DFT results

Crystal	Space group	System	Method	Room-temperature resistivity [uOhm cm]
orthorhombic YTiB₄	Pmmm	1/1 SL	DFT (PBEsol)	14
cubic Li₂PtGa	F4̄3m	-	DFT (r2SCAN)	9